Computed values

Formula & Symmetry & System & Theory & Remark & Result \\
\hline
MgTiCl$_3$ & Cmcm & on the lattice of MgZrCl3 & PBEsol & - & DOS near E$_F$ (about ±0.2 eV) 0.620 states/eV per atom; spin polarization near E$_F$ 75.12 %; highest spin moment of any atom 2.078 μ_B \\
PdPt$_2$NiSi$_4$ & Pm & +1.5% shear strain between [001] and [100] & r²SCAN & - & DOS near E$_F$ (about ±0.2 eV) 0.260 states/eV per atom; energy relative to the unstrained structure 1.111 meV/atom; shearing stress 1.673 GPa \\
Sc3Ta3Cd2 & P-4m2 & +2% biaxial strain in the (100) plane & PBEsol & - & DOS near E$_F$ (about ±0.2 eV) 0.801 states/eV per atom \\
ordered Ta$_{0.5}$Nb$_{1.5}$Mo & P-3m1 & - & PBE & - & DOS near E$_F$ (about ±0.2 eV) 0.838 states/eV per atom \\
CoNiGe2 & Pmm2 & on the lattice of CoNiSn2 & r²SCAN & - & DOS near E$_F$ (about ±0.2 eV) 0.307 states/eV per atom; average electron speed at the Fermi level 4.218 10⁵ m/s; spin polarization near E$_F$ 50.35 %; highest spin moment of any atom 1.594 μ_B \\
PtCu3 & Pm-3m & at 5 GPa & revTPSS & doubtful & DOS near E$_F$ (about ±0.2 eV) 0.458 states/eV per atom; average electron speed at the Fermi level 5.233 10⁵ m/s \\
ZrNbNi$_2$ & Pm & - & PBEsol & - & DOS near E$_F$ (about ±0.2 eV) 1.099 states/eV per atom; average electron speed at the Fermi level 1.889 10⁵ m/s \\
InH$_2$F & P4/mmm & +0.75% uniaxial strain along [001] & r²SCAN & - & DOS near E$_F$ (about ±0.2 eV) 0.058 states/eV per atom; energy relative to the unstrained structure 0.513 meV/atom; uniaxial stress (tension positive) 1.747 GPa \\
PbSi$_3$C$_2$Ge$_2$ & P3m1 & - & r2SCAN+rVV10 & - & DOS near E$_F$ (about ±0.2 eV) 0.150 states/eV per atom \\
Ti2AuCuSi4 & P-4m2 & at 5 GPa & PBE & - & DOS near E$_F$ (about ±0.2 eV) 0.450 states/eV per atom \\
Ga$_5$N$_2$Sb$_3$ & Imm2 & at 3 GPa & LDA & - & DOS near E$_F$ (about ±0.2 eV) 0.233 states/eV per atom \\
FeB-type HfSi & Pnma & +2% uniaxial strain along [100], other dimensions held & LAK & - & DOS near E$_F$ (about ±0.2 eV) 0.204 states/eV per atom \\